Calculated properties

## Sr₃PCl₃ [Pm-3m]
PBEsol results
temperature coefficient of the bandgap dE_g/dT around 300 K, excluding thermal expansion: -0.243 meV/K
optical dielectric constant ε∞ (PBEsol): 4.3
ε0 (PBEsol): 10.2
⟨ħω⟩ of the polar modes (PBEsol): 29 meV

## rock-salt BaO [Fm-3m]
PBEsol results
temperature coefficient of the bandgap dE_g/dT around 300 K, excluding thermal expansion: 0.041 meV/K
optical dielectric constant ε∞ (PBEsol): 4.2
⟨ħω⟩ of the polar modes (PBEsol): 48 meV
experimental value: electronic permittivity 4 (square of refractive index)

## K₂LiYBi₂ [P-4m2]
PBEsol results
temperature coefficient of the bandgap dE_g/dT around 300 K, excluding thermal expansion: -0.504 meV/K
optical dielectric constant ε∞ (PBEsol): 7.9
ε0 (PBEsol): 12.3
⟨ħω⟩ of the polar modes (PBEsol): 15 meV

## KBaAs [P6₃/mmc]
PBEsol results
temperature coefficient of the bandgap dE_g/dT around 300 K, excluding thermal expansion: 0.102 meV/K
optical dielectric constant ε∞ (PBEsol): 8.5
ε0 (PBEsol): 25.4
⟨ħω⟩ of the polar modes (PBEsol): 17 meV

## Tl3OI [P63/mmc]
PBEsol results
temperature coefficient of the bandgap dE_g/dT around 300 K, excluding thermal expansion: -0.207 meV/K
optical dielectric constant ε∞ (PBEsol): 9.3
ε0 (PBEsol): 29.7
⟨ħω⟩ of the polar modes (PBEsol): 18 meV

## orthorhombic BaI₂
PBEsol results
temperature coefficient of the bandgap dE_g/dT around 300 K, excluding thermal expansion: -1.371 meV/K
optical dielectric constant ε∞ (PBEsol): 4.5
ε0 (PBEsol): 13.7
⟨ħω⟩ of the polar modes (PBEsol): 11 meV

## antifluorite Li₂Te
PBEsol results
temperature coefficient of the bandgap dE_g/dT around 300 K, excluding thermal expansion: -0.426 meV/K
optical dielectric constant ε∞ (PBEsol): 5.1
ε0 (PBEsol): 8.6
⟨ħω⟩ of the polar modes (PBEsol): 41 meV